Computed values

| formula | system | theory | nearest-neighbor Na–O distance (3 O atoms) [Å] | Na–O stretching force constant for the 3 nearest O neighbors [eV/Å²] | nearest-neighbor Na–Zn distance (3 Zn atoms) [Å] | Na–Zn stretching force constant for the 3 nearest Zn neighbors [eV/Å²] | interatomic distance r between Na and its 4th–6th closest O atoms [Å] | bond-stretching force constant k between Na and its 4th through 6th closest O atoms [eV/Å²] |
|---|---|---|---|---|---|---|---|---|
| B4 ZnO | Na in an interstitial position, charge +1 | HSE06 hybrid DFT | 2.15 | 4.1 | 2.35 | 5.1 | 2.37 | 0.7 |